LaAlGe in I41md, +3.6% biaxial strain in the (001) plane by revPBE -> density of states within about 0.2 eV of the Fermi level 0.305 states/eV per atom, energy relative to the unstrained cell 18.83 meV/atom, mean in-plane stress, positive in tension 3.150 GPa
B1 TiC, -0.8% biaxial strain in the (001) plane by optB88-vdW -> density of states within about 0.2 eV of the Fermi level 0.145 states/eV per atom, Drude plasma energy (mean over directions) 3.582 eV, Drude plasma energy (in the basal plane) 3.585 eV, Drude plasma energy (along c) 3.578 eV, resistivity times mean free path, ρλ (mean over directions) 23.60 10⁻¹⁶ Ω m², resistivity times mean free path, ρλ (in the basal plane) 23.77 10⁻¹⁶ Ω m²
Ti2HfC2N in I4mm by r2SCAN -> density of states within about 0.2 eV of the Fermi level 0.241 states/eV per atom, shear modulus (Hill average) 202.8 GPa, Young's modulus (Hill average) 482.9 GPa, elastic constant C11 515.7 GPa, elastic constant C12 131.4 GPa, elastic constant C13 119.4 GPa
Nb2AsC MAX phase by PBEsol -> density of states within about 0.2 eV of the Fermi level 0.363 states/eV per atom
WSi3C4 in P3m1 by GFN1-xTB (tight binding) -> density of states within about 0.2 eV of the Fermi level 0.250 states/eV per atom, shear modulus (Hill average) 96.51 GPa, Young's modulus (Hill average) 247.3 GPa, elastic constant C11 320.2 GPa, elastic constant C12 121.3 GPa, elastic constant C13 104.7 GPa
ScPt in Pm-3m, on the lattice of ScRu by LDA -> density of states within about 0.2 eV of the Fermi level 0.573 states/eV per atom, mean Fermi velocity 7.970 10⁵ m/s
PtNiSi4 in R-3m by r2SCAN -> density of states within about 0.2 eV of the Fermi level 0.307 states/eV per atom
purple plague (AuAl2) in Fm-3m by PBEsol -> density of states within about 0.2 eV of the Fermi level 0.303 states/eV per atom, mean Fermi velocity 10.88 10⁵ m/s, Drude plasma energy (mean over directions) 7.605 eV, resistivity times mean free path, ρλ (mean over directions) 10.18 10⁻¹⁶ Ω m²
A15 Mo3Ge in Pm-3n by PBE (remark: doubtful) -> density of states within about 0.2 eV of the Fermi level 0.442 states/eV per atom
B2 AuZn in Pm-3m, -0.8% biaxial strain in the (001) plane by PBEsol -> density of states within about 0.2 eV of the Fermi level 0.232 states/eV per atom, mean Fermi velocity 14.78 10⁵ m/s, Drude plasma energy (mean over directions) 9.464 eV, Drude plasma energy (in the basal plane) 9.451 eV, Drude plasma energy (along c) 9.492 eV, resistivity times mean free path, ρλ (mean over directions) 8.202 10⁻¹⁶ Ω m²
Hf2Si in I4/mcm, on the lattice of Ta2Si by PBEsol -> density of states within about 0.2 eV of the Fermi level 0.406 states/eV per atom, Drude plasma energy (mean over directions) 4.152 eV, Drude plasma energy (in the basal plane) 3.665 eV, Drude plasma energy (along c) 4.984 eV, resistivity times mean free path, ρλ (mean over directions) 15.06 10⁻¹⁶ Ω m², resistivity times mean free path, ρλ (in the basal plane) 17.42 10⁻¹⁶ Ω m²
L12 ScGa3 in Pm-3m by r2SCAN -> density of states within about 0.2 eV of the Fermi level 0.413 states/eV per atom, Drude plasma energy (mean over directions) 7.142 eV, resistivity times mean free path, ρλ (mean over directions) 8.953 10⁻¹⁶ Ω m²
Ta3Au in Pm-3n, on the lattice of Zr3Au by PBEsol -> density of states within about 0.2 eV of the Fermi level 1.556 states/eV per atom
A15 V3Au in Pm-3n by PBEsol -> density of states within about 0.2 eV of the Fermi level 1.753 states/eV per atom
HfNbSi2 in P4/mmm by PW91 -> density of states within about 0.2 eV of the Fermi level 0.614 states/eV per atom, mean Fermi velocity 4.004 10⁵ m/s
Lu3PbC in Pm-3m by SCAN -> density of states within about 0.2 eV of the Fermi level 0.410 states/eV per atom